Relaxed structures from a DFT study of C on Si's site near the interface of SiO2 on Si3N4

They can include metastable forms and reference structures, such as a clean host or a free molecule. Learned potentials proposed many of the starting structures, and made any amorphous part.

A periodic cell (CH11N81O75Si96, charge -1, net moment 1 μB), relaxed in r2SCAN:
264
Lattice="11.3 0 0 0 11.3 0 0.0291 0.0511 25.4063" pbc="T T T"
O 6.386 10.211 0.178
N 1.915 6.499 0.288
Si 6.928 8.684 0.28
Si 3.208 9.788 0.293
O 9.007 5.903 0.359
N 10.771 7.849 0.409
O 10.459 10.598 0.359
Si 9.503 2.197 0.716
Si 1.059 2.142 0.812
N 1.681 9.279 0.839
O 5.078 6.064 0.862
N 4.23 8.478 0.857
O 10.866 2.883 1.133
Si 3.387 3.896 1.126
Si 6.111 4.842 1.061
N 3.78 11.189 1.06
N 8.185 3.073 1.283
Si 5.503 10.957 1.277
O 2.582 2.518 1.381
Si 10.034 6.617 1.385
N 6.196 1.111 1.585
N 5.016 3.574 1.585
N 9.163 0.816 1.881
N 11.238 5.522 1.948
Si 1.561 6.132 1.904
N 6.667 8.052 1.875
Si 10.637 11.187 1.894
Si 7.696 1.591 2.124
N 0.685 0.961 2.164
N 2.715 4.947 2.285
N 7.104 5.308 2.417
Si 5.065 8.51 2.413
Si 1.308 9.209 2.538
Si 5.43 2.251 2.643
Si 8 3.9 2.781
N 11.003 9.803 2.85
N 5.209 10.15 2.824
Si 3.729 11.087 2.844
Si 7.411 6.943 2.945
N 9.17 7.098 2.887
H 10.28 9.095 2.923
N 1.497 7.553 3.035
N 6.976 2.605 3.422
Si 10.995 4.59 3.373
H 3.601 7.02 3.475
N 2.388 10.202 3.481
N 4.239 1.345 3.575
Si 0.72 1.703 3.745
N 0.911 3.436 3.706
N 9.486 3.851 3.684
N 4.425 7.553 3.705
Si 2.41 4.255 3.806
H 9.71 1.738 3.976
N 10.488 1.305 4.445
Si 9.682 6.699 4.519
N 11.184 5.976 4.602
N 6.849 7.373 4.591
N 2.454 5.689 4.691
Si 1.352 6.917 4.678
N 1.942 1.151 4.899
N 3.44 3.54 4.985
Si 3.502 1.877 5.083
N 8.468 5.536 5.126
Si 1.894 10.726 5.065
H 7.383 2.486 5.186
Si 5.262 7.218 5.157
Si 9.057 3.986 5.408
N 0.337 10.396 5.663
Si 10.304 0.312 5.757
N 9.294 7.763 5.845
N 8.063 2.698 5.934
Si 3.316 4.998 5.934
Si 7.813 6.827 5.923
N 4.877 5.674 6.019
N 1.86 7.693 6.19
N 3.077 10.141 6.216
H 10.938 4.885 6.294
N 8.938 10.678 6.263
H 5.561 10.683 6.391
N 10.229 4.224 6.597
N 5.079 8.279 6.562
N 4.174 1.534 6.667
Si 3.36 8.522 6.776
Si 9.312 9.076 6.877
Si 4.286 11.13 6.941
N 10.751 0.846 7.303
N 2.281 5.167 7.354
Si 5.803 5.268 7.424
N 7.021 6.547 7.402
Si 0.374 10.632 7.361
Si 7.481 2.482 7.525
N 6.074 3.538 7.641
Si 1.83 6.793 7.718
N 7.713 9.156 7.742
Si 8 10.891 7.735
Si 6.343 8.132 7.848
N 6.812 0.861 7.907
N 10.773 9.287 7.951
N 1.645 0.195 8.146
Si 4.683 2.543 8.067
Si 10.274 3.777 8.206
N 0.607 3.145 8.276
N 3.169 7.686 8.313
Si 0.545 1.482 8.402
N 8.938 2.709 8.491
Si 1.973 4.061 8.616
N 4.231 10.835 8.679
N 4.91 5.539 8.844
N 3.283 3.09 8.879
N 0.594 6.952 8.938
Si 5.677 0.362 9.221
N 8.888 11.166 9.187
Si 0.25 8.605 9.297
Si 4.3 7.014 9.43
Si 2.615 10.956 9.427
N 5.626 8.142 9.466
Si 9.415 1.466 9.584
N 10.235 4.847 9.554
H 5.282 4.98 9.604
N 5.111 1.851 9.699
N 1.71 9.54 9.874
N 11.1 1.265 9.972
H 9.354 4.88 10.046
N 1.715 4.825 10.157
Si 0.251 5.733 10.187
N 6.475 10.645 10.3
Si 3.583 2.29 10.408
N 2.432 0.983 10.669
Si 8.062 11.177 10.675
Si 5.875 9.134 10.842
N 10.909 8.684 10.893
N 8.449 1.578 10.985
N 3.868 6.49 11.033
H 8.799 7.048 11.036
Si 2.93 5.016 11.345
Si 0.664 0.859 11.371
Si 1.181 9.209 11.467
N 3.678 3.47 11.712
N 11.167 6.244 11.831
Si 9.977 7.538 11.765
O 7.046 8.735 11.937
N 4.473 9.171 11.916
N 8.71 10.752 12.238
Si 3.769 7.632 12.318
N 0.956 10.673 12.283
N 2.039 8.005 12.406
Si 9.089 1.167 12.496
N 10.792 1.592 12.607
O 2.232 5.403 12.779
Si 1.151 6.604 12.932
O 5.615 4.729 12.953
Si 7.444 9.931 13.011
N 6.094 11.056 13.042
Si 4.528 3.528 13.259
N 9.613 8.153 13.326
Si 4.615 10.24 13.318
H 10.185 8.969 13.525
O 3.271 11.128 13.533
O 5.41 2.233 13.599
O 8.047 1.632 13.683
N 4.66 7.046 13.763
Si 1.708 10.743 13.807
Si 6.009 5.952 13.939
O 7.462 6.736 13.924
Si 6.514 1.139 13.964
Si 0.119 1.879 14.148
O 1.196 3.075 14.215
O 0.834 6.871 14.516
Si 8.421 7.934 14.538
O 0.925 0.559 14.638
O 3.605 3.728 14.628
O 1.528 9.418 14.686
N 7.573 9.435 14.667
N 4.848 9.54 14.904
O 10.259 2.165 15.217
Si 4.52 7.912 15.256
Si 2.254 3.278 15.442
O 6.176 5.153 15.356
O 6.395 0.528 15.481
Si 1.53 8.01 15.464
Si 6.278 10.189 15.649
O 3.05 7.613 15.841
O 9.142 7.748 15.972
O 2.431 1.861 16.272
O 5.633 7.395 16.351
O 1.545 4.355 16.482
Si 6.328 5.962 16.748
Si 10.243 1.982 16.818
O 10.53 5.782 16.877
O 0.818 8.233 16.887
O 8.74 1.567 17.172
O 0.085 0.943 17.277
O 7.835 6.093 17.341
Si 9.318 6.78 17.257
O 6.113 9.973 17.26
Si 1.694 0.887 17.404
Si 0.236 4.647 17.446
O 1.982 10.563 17.511
O 10.595 3.351 17.562
O 5.482 5.136 17.809
Si 1.229 9.232 18.118
O 4.654 2.811 18.493
Si 7.963 1.793 18.564
O 7.263 3.255 18.634
Si 5.809 10.782 18.645
O 6.821 0.707 18.703
O 9.675 7.503 18.676
O 11.105 9.692 18.747
O 4.36 0.182 18.832
O 2.235 1.578 18.77
Si 5.79 3.921 18.822
O 0.64 5.039 18.945
Si 3.787 1.654 19.234
O 2.102 8.355 19.194
Si 9.985 8.843 19.563
O 9.048 1.48 19.71
O 8.562 9.575 19.764
O 6.031 9.83 19.94
O 5.738 4.618 20.268
O 3.799 6.486 20.288
Si 2.494 7.444 20.513
Si 0.727 4.958 20.563
O 3.837 2.078 20.787
O 1.815 3.812 20.882
Si 7.373 9.824 20.858
O 1.27 6.45 20.956
O 10.605 8.746 21.068
Si 4.804 5.565 21.199
Si 8.958 0.983 21.252
O 10.62 4.552 21.314
O 7.657 11.31 21.495
O 10.234 0.06 21.602
Si 3.073 3.196 21.695
O 2.898 8.471 21.705
O 8.915 2.403 22.032
O 7.278 8.678 21.992
O 3.994 4.475 22.087
O 5.744 6.529 22.072
Si 10.856 9.969 22.146
O 1.14 10.288 22.32
Si 10.041 3.509 22.469
O 11.298 2.586 22.843
Si 6.816 7.401 22.912
Si 2.205 9.232 22.947
O 2.605 2.367 22.976
O 8.102 6.471 23.265
O 10.153 9.487 23.509
O 9.346 4.295 23.709
O 1.262 8.186 23.745
Si 1.247 2.405 23.848
O 3.241 9.85 24.041
O 3.667 6.734 24.135
Si 8.343 5.351 24.433
N 6.162 7.86 24.423
H 9.445 1.764 24.743
C 2.764 5.867 24.754
O 1.117 1.145 24.888
O 1.227 3.51 24.987
O 6.906 4.802 24.993
O 3.382 4.71 25.085
Si 10.003 9.275 25.105
Si 4.77 7.284 25.213
Si 1.12 7.991 25.332
O 8.496 8.847 25.364

A periodic cell (CH11N81O75Si96, charge -1, net moment 1 μB), relaxed in r2SCAN:
264
Lattice="11.3 0 0 0 11.3 0 0.0291 0.0511 25.4063" pbc="T T T"
O 8.517 8.923 0.145
N 1.784 6.314 0.244
O 6.371 10.187 0.166
Si 6.955 8.667 0.295
Si 3.22 9.729 0.285
O 10.607 10.606 0.332
O 9.003 5.898 0.36
N 10.777 7.825 0.399
Si 9.609 2.206 0.671
O 4.984 6.008 0.669
N 4.275 8.459 0.823
N 1.714 9.144 0.841
Si 1.118 1.949 1.033
O 11.052 2.885 0.965
Si 6.086 4.888 0.991
N 3.75 11.165 1.074
Si 3.428 3.918 1.19
N 8.295 3.076 1.253
Si 5.494 10.932 1.262
Si 10.028 6.61 1.384
O 2.528 2.588 1.468
N 6.222 1.088 1.554
N 5.042 3.567 1.574
N 9.227 0.828 1.83
Si 1.523 6.101 1.918
N 6.662 8.019 1.88
Si 10.62 11.113 1.899
N 11.202 5.48 1.982
Si 7.737 1.595 2.051
N 0.684 0.865 2.253
N 2.72 4.959 2.325
N 7.085 5.302 2.375
Si 5.061 8.475 2.375
Si 1.313 9.146 2.526
Si 5.461 2.224 2.621
Si 8.008 3.905 2.737
N 10.991 9.736 2.843
N 5.214 10.12 2.817
Si 3.739 11.041 2.85
Si 7.401 6.927 2.942
N 9.164 7.083 2.895
H 10.277 9.015 2.904
N 1.48 7.507 3.053
N 7.012 2.591 3.361
Si 10.976 4.585 3.42
H 3.583 7.006 3.46
N 2.377 10.164 3.479
N 4.251 1.329 3.562
N 0.893 3.41 3.726
N 9.472 3.83 3.692
N 4.415 7.527 3.688
Si 0.711 1.685 3.836
Si 2.398 4.238 3.831
H 9.708 1.805 4.045
N 10.461 1.279 4.457
Si 9.662 6.688 4.526
N 11.164 5.961 4.633
N 6.833 7.352 4.591
N 2.427 5.66 4.725
Si 1.338 6.894 4.701
N 1.956 1.119 4.913
N 3.431 3.517 4.998
Si 3.522 1.855 5.08
N 8.445 5.52 5.12
Si 5.244 7.201 5.146
Si 1.891 10.687 5.065
H 7.366 2.451 5.18
Si 9.021 3.972 5.411
N 0.325 10.383 5.659
Si 10.279 0.283 5.77
N 8.039 2.673 5.928
Si 7.791 6.809 5.925
N 9.274 7.743 5.854
Si 3.306 4.977 5.956
N 4.865 5.656 6.024
N 1.846 7.679 6.202
N 3.069 10.118 6.221
H 10.883 4.894 6.302
N 8.918 10.654 6.271
H 5.552 10.655 6.397
N 10.194 4.209 6.599
N 5.067 8.256 6.562
N 4.178 1.512 6.666
Si 3.352 8.5 6.784
Si 9.296 9.054 6.889
Si 4.279 11.108 6.947
N 10.737 0.826 7.305
N 2.271 5.153 7.371
Si 5.791 5.252 7.429
N 7.01 6.527 7.409
Si 0.366 10.616 7.362
Si 7.463 2.46 7.526
N 6.061 3.521 7.643
Si 1.818 6.778 7.731
Si 7.985 10.87 7.747
N 7.701 9.135 7.754
N 6.798 0.841 7.91
Si 6.33 8.111 7.854
N 10.763 9.27 7.95
N 1.635 0.184 8.143
Si 4.671 2.527 8.071
Si 10.255 3.761 8.208
N 0.59 3.13 8.269
N 3.159 7.671 8.321
Si 0.531 1.467 8.403
N 8.922 2.688 8.487
Si 1.955 4.043 8.625
N 4.219 10.821 8.683
N 3.267 3.071 8.876
N 4.899 5.522 8.85
N 0.581 6.939 8.947
Si 5.664 0.349 9.226
N 8.876 11.15 9.193
Si 0.238 8.594 9.302
Si 4.29 6.997 9.438
Si 2.601 10.946 9.428
N 5.615 8.126 9.47
Si 9.401 1.451 9.587
N 10.22 4.83 9.556
H 5.271 4.964 9.611
N 5.099 1.839 9.701
N 1.696 9.531 9.873
N 11.087 1.252 9.97
H 9.332 4.888 10.032
N 1.696 4.805 10.165
Si 0.235 5.718 10.193
N 6.465 10.633 10.3
Si 3.572 2.28 10.411
N 2.418 0.976 10.667
Si 8.05 11.165 10.681
Si 5.862 9.124 10.846
N 10.896 8.679 10.895
N 8.438 1.568 10.988
N 3.853 6.479 11.035
H 8.785 7.047 11.039
Si 2.915 5.005 11.349
Si 0.651 0.851 11.372
Si 1.17 9.202 11.469
N 3.672 3.465 11.709
N 11.15 6.236 11.832
Si 9.964 7.535 11.769
O 7.034 8.731 11.941
N 4.459 9.165 11.914
N 8.7 10.744 12.242
Si 3.757 7.626 12.318
N 0.949 10.668 12.281
N 2.026 7.994 12.397
Si 9.081 1.159 12.5
N 10.785 1.586 12.604
O 2.216 5.395 12.779
O 5.614 4.735 12.937
Si 1.137 6.598 12.931
Si 7.429 9.929 13.016
N 6.083 11.057 13.038
Si 4.531 3.533 13.254
N 9.605 8.156 13.328
Si 4.605 10.239 13.317
H 10.181 8.97 13.525
O 3.268 11.14 13.521
O 5.412 2.238 13.595
O 8.043 1.623 13.688
N 4.65 7.042 13.758
Si 1.708 10.748 13.802
Si 6.009 5.957 13.926
O 7.457 6.748 13.908
Si 6.505 1.136 13.966
Si 0.123 1.883 14.141
O 1.21 3.069 14.187
O 0.82 6.875 14.51
Si 8.41 7.941 14.539
O 0.921 0.559 14.636
O 3.609 3.745 14.618
O 1.545 9.414 14.664
N 7.555 9.438 14.67
N 4.832 9.537 14.901
O 10.271 2.189 15.208
O 6.195 5.155 15.336
Si 4.507 7.906 15.254
Si 2.254 3.294 15.425
O 6.376 0.526 15.481
Si 1.522 8.013 15.454
Si 6.258 10.188 15.658
O 3.037 7.603 15.836
O 9.125 7.768 15.975
O 2.436 1.886 16.264
O 5.626 7.39 16.34
O 1.53 4.375 16.447
Si 6.332 5.959 16.734
Si 10.248 2.005 16.811
O 10.517 5.806 16.854
O 0.796 8.269 16.861
O 8.745 1.579 17.147
O 0.096 0.977 17.277
O 7.83 6.108 17.343
Si 9.312 6.802 17.26
O 6.082 9.976 17.267
Si 1.705 0.914 17.402
Si 0.228 4.674 17.419
O 1.99 10.592 17.482
O 10.588 3.379 17.552
O 5.48 5.107 17.767
Si 1.24 9.258 18.091
O 4.676 2.814 18.528
Si 7.981 1.791 18.551
O 7.285 3.254 18.633
O 6.836 0.707 18.68
O 9.681 7.527 18.672
Si 5.814 10.789 18.662
O 2.252 1.595 18.77
Si 5.816 3.932 18.817
O 11.13 9.709 18.752
O 4.371 0.193 18.882
O 0.642 5.083 18.908
O 2.146 8.371 19.116
Si 3.796 1.668 19.265
Si 10.004 8.866 19.567
O 9.087 1.467 19.674
O 8.588 9.616 19.75
O 6.061 9.842 19.954
O 5.79 4.685 20.23
O 3.866 6.577 20.24
Si 0.754 5.027 20.523
Si 2.541 7.506 20.464
O 3.824 2.117 20.816
O 1.851 3.885 20.835
O 1.314 6.508 20.902
Si 7.412 9.863 20.861
O 10.606 8.757 21.074
Si 9.007 0.997 21.227
Si 4.881 5.674 21.155
O 10.652 4.608 21.286
O 7.685 0.06 21.476
O 10.266 0.069 21.618
O 2.891 8.579 21.611
Si 3.129 3.328 21.654
O 8.969 2.439 21.971
O 4.06 4.587 22.03
O 5.882 6.596 21.987
O 7.359 8.746 22.019
Si 10.877 9.964 22.172
Si 10.044 3.575 22.43
O 1.146 10.253 22.388
O 11.293 2.681 22.91
Si 6.893 7.449 22.911
O 2.652 2.653 23.019
Si 2.248 9.161 22.968
O 8.182 6.5 23.242
O 10.105 9.494 23.517
O 9.337 4.306 23.69
O 1.207 8.15 23.708
Si 1.29 2.858 23.823
O 3.707 7.205 23.835
O 3.18 9.937 24.06
O 1.089 4.422 24.392
Si 8.353 5.378 24.41
N 6.287 7.815 24.452
H 9.531 1.766 24.706
C 2.111 5.27 24.785
O 1.316 1.626 24.884
O 6.936 4.78 24.967
Si 4.701 7.309 25.015
O 3.212 4.513 25.087
Si 10.042 9.278 25.115
Si 1.134 7.874 25.279

A periodic cell (CH11N81O75Si96, charge -1, net moment 1 μB), relaxed in r2SCAN:
264
Lattice="11.3 0 0 0 11.3 0 0.0291 0.0511 25.4063" pbc="T T T"
O 6.382 10.213 0.163
O 9.03 5.882 0.34
N 1.941 6.542 0.312
Si 6.927 8.687 0.273
Si 3.212 9.796 0.291
N 10.774 7.859 0.418
O 10.494 10.599 0.357
Si 9.607 2.254 0.689
Si 1.073 1.975 0.934
O 5.045 6.057 0.857
N 4.239 8.493 0.854
N 1.685 9.301 0.853
Si 6.109 4.862 1.049
O 11.022 2.924 1.054
Si 3.4 3.951 1.107
N 3.781 11.208 1.06
O 2.522 2.606 1.251
N 8.276 3.111 1.262
Si 5.514 10.975 1.261
Si 10.044 6.606 1.367
N 6.234 1.126 1.553
N 5.017 3.578 1.565
N 9.228 0.87 1.867
Si 1.575 6.146 1.909
N 6.666 8.054 1.871
Si 10.622 11.151 1.905
N 11.256 5.529 1.957
Si 7.741 1.628 2.068
N 0.704 0.897 2.221
N 2.733 4.961 2.298
N 7.107 5.316 2.405
Si 5.074 8.524 2.409
Si 1.32 9.212 2.549
Si 5.458 2.26 2.616
Si 8.032 3.925 2.761
N 5.227 10.169 2.813
Si 3.746 11.092 2.844
Si 7.417 6.949 2.937
N 9.177 7.092 2.878
H 10.292 9.054 2.927
N 10.998 9.782 2.865
N 1.51 7.56 3.052
N 7.009 2.622 3.374
Si 11.017 4.602 3.381
N 4.244 1.369 3.549
H 3.577 7.089 3.486
N 2.404 10.208 3.488
N 0.933 3.431 3.704
N 9.509 3.856 3.681
N 4.432 7.575 3.708
Si 0.733 1.707 3.802
Si 2.431 4.264 3.814
H 9.724 1.761 3.998
N 10.494 1.308 4.46
Si 9.686 6.699 4.512
N 11.192 5.979 4.609
N 6.855 7.374 4.585
N 2.458 5.691 4.705
Si 1.359 6.922 4.692
N 1.967 1.15 4.914
N 3.455 3.546 4.992
Si 3.529 1.885 5.083
N 8.471 5.534 5.115
Si 1.913 10.721 5.077
H 7.392 2.482 5.18
Si 5.268 7.225 5.157
Si 9.063 3.988 5.405
N 0.351 10.4 5.664
Si 10.309 0.306 5.768
N 9.299 7.761 5.838
N 8.071 2.696 5.925
Si 3.325 5.004 5.946
Si 7.818 6.825 5.917
N 4.887 5.679 6.02
N 1.868 7.696 6.201
N 3.091 10.138 6.223
H 10.929 4.901 6.301
N 8.944 10.673 6.265
H 5.574 10.678 6.393
N 10.229 4.229 6.598
N 5.09 8.279 6.567
N 4.195 1.533 6.663
Si 3.372 8.52 6.787
Si 9.319 9.07 6.878
Si 4.302 11.128 6.946
N 10.759 0.841 7.309
N 2.29 5.168 7.362
Si 5.815 5.267 7.423
N 7.034 6.544 7.399
Si 0.384 10.629 7.366
Si 7.49 2.478 7.521
N 6.085 3.536 7.636
Si 1.838 6.794 7.728
N 7.724 9.151 7.744
Si 8.01 10.886 7.742
N 6.822 0.858 7.907
Si 6.355 8.127 7.853
N 10.781 9.282 7.948
N 1.654 0.195 8.146
Si 4.694 2.544 8.07
Si 10.28 3.775 8.207
N 0.614 3.143 8.27
N 3.18 7.684 8.32
Si 0.554 1.48 8.407
N 8.947 2.703 8.486
Si 1.979 4.059 8.62
N 4.24 10.836 8.681
N 4.923 5.535 8.844
N 3.29 3.086 8.877
N 0.6 6.951 8.943
Si 5.686 0.363 9.225
N 8.897 11.163 9.191
Si 0.255 8.603 9.301
Si 4.312 7.008 9.436
Si 2.621 10.955 9.431
N 5.638 8.136 9.468
Si 9.421 1.464 9.587
N 10.242 4.844 9.554
H 5.292 4.974 9.604
N 5.12 1.852 9.7
N 1.713 9.54 9.874
N 11.107 1.266 9.973
H 9.359 4.883 10.043
N 1.719 4.82 10.159
Si 0.257 5.73 10.191
N 6.485 10.642 10.298
Si 3.59 2.288 10.411
N 2.438 0.982 10.668
Si 8.07 11.174 10.68
Si 5.882 9.132 10.844
N 10.913 8.684 10.895
N 8.456 1.577 10.987
N 3.873 6.484 11.033
H 8.805 7.047 11.034
Si 2.934 5.011 11.35
Si 0.666 0.859 11.378
Si 1.186 9.208 11.47
N 3.678 3.466 11.715
N 11.171 6.243 11.832
Si 9.98 7.537 11.768
O 7.054 8.735 11.937
N 4.477 9.167 11.91
N 8.714 10.752 12.243
Si 3.774 7.629 12.318
N 0.961 10.673 12.283
N 2.044 8.003 12.402
Si 9.093 1.168 12.501
N 10.797 1.594 12.608
O 2.235 5.402 12.78
Si 1.155 6.604 12.935
O 5.61 4.725 12.95
Si 7.448 9.929 13.016
N 6.097 11.055 13.038
Si 4.525 3.524 13.269
N 9.611 8.15 13.328
Si 4.618 10.237 13.314
H 10.19 8.958 13.538
O 3.275 11.129 13.525
O 5.409 2.228 13.601
O 8.046 1.632 13.683
N 4.658 7.041 13.76
Si 1.714 10.744 13.809
Si 6.008 5.947 13.936
O 7.459 6.734 13.913
Si 6.514 1.135 13.966
Si 0.124 1.883 14.153
O 1.198 3.08 14.222
O 0.834 6.875 14.515
Si 8.416 7.927 14.539
O 0.931 0.561 14.635
O 3.603 3.724 14.636
O 1.534 9.416 14.683
N 7.569 9.431 14.67
N 4.845 9.533 14.895
O 10.26 2.167 15.214
O 6.181 5.144 15.348
Si 4.518 7.905 15.254
O 6.391 0.521 15.479
Si 2.25 3.281 15.458
Si 1.53 8.011 15.468
Si 6.269 10.183 15.652
O 3.049 7.609 15.84
O 9.131 7.738 15.973
O 2.42 1.863 16.285
O 5.633 7.385 16.341
O 1.544 4.36 16.493
Si 6.324 5.948 16.745
Si 10.234 1.984 16.817
O 10.523 5.775 16.868
O 0.815 8.236 16.887
O 8.723 1.582 17.146
O 0.071 0.939 17.274
O 7.828 6.08 17.34
Si 9.311 6.768 17.258
O 6.076 9.963 17.256
Si 1.68 0.889 17.42
Si 0.231 4.65 17.46
O 1.969 10.565 17.517
O 10.597 3.348 17.565
O 5.465 5.119 17.793
Si 1.218 9.233 18.125
Si 7.945 1.783 18.544
O 4.631 2.811 18.513
O 7.243 3.244 18.628
Si 5.782 10.777 18.644
O 6.802 0.695 18.667
O 9.667 7.492 18.673
O 11.089 9.684 18.748
O 2.217 1.577 18.786
Si 5.775 3.917 18.823
O 4.341 0.183 18.853
O 0.613 5.06 18.956
O 2.094 8.36 19.199
Si 3.766 1.656 19.264
Si 9.971 8.832 19.564
O 9.036 1.445 19.673
O 8.542 9.554 19.757
O 6.012 9.812 19.928
O 5.739 4.639 20.255
O 3.797 6.506 20.295
Si 2.482 7.449 20.52
Si 0.716 4.962 20.581
O 3.821 2.079 20.815
O 1.833 3.833 20.847
Si 7.353 9.82 20.847
O 1.261 6.461 20.963
O 10.589 8.73 21.068
Si 8.918 0.984 21.227
Si 4.802 5.574 21.196
O 10.615 4.534 21.319
O 7.61 11.313 21.464
O 10.168 11.323 21.574
Si 3.058 3.216 21.712
O 2.884 8.487 21.709
O 8.83 2.417 21.97
O 7.27 8.684 21.997
O 4.002 4.487 22.086
O 5.748 6.531 22.074
Si 10.827 9.966 22.134
O 1.109 10.294 22.321
Si 10.027 3.458 22.447
O 11.185 2.362 22.697
Si 6.822 7.399 22.907
Si 2.186 9.252 22.942
O 2.549 2.43 22.994
O 8.111 6.48 23.272
O 10.135 9.487 23.51
Si 1.111 2.703 23.733
O 9.268 4.229 23.676
O 1.256 8.208 23.758
O 3.224 9.871 24.044
O 3.667 6.735 24.131
O 0.848 4.13 24.275
Si 8.351 5.331 24.411
N 6.167 7.855 24.426
H 9.534 1.787 24.735
C 2.731 5.893 24.742
O 1.101 1.45 24.847
O 6.903 4.817 24.996
O 3.288 4.699 25.059
Si 10.006 9.275 25.1
Si 4.763 7.29 25.205
Si 1.121 8.007 25.34
O 8.502 8.872 25.402
